First-principles data

According to hybrid DFT (HSE06), Hᵢ–Cd_Ga in GaP (charge -1, spin 1/2, about C3v symmetry, nucleus: P with 1 H at 1.51 Å, 3 Ga at 2.35 to 2.36 Å and 1 Cd at 2.68 Å, 1.51 Å from the atom with the most spin) (remark: this charge is never the stable one; the isotropic part lacks core polarization) has an isotropic ³¹P hyperfine coupling constant of -78.2 MHz and a b(³¹P) (A∥ = a + 2b) of 10.8 MHz.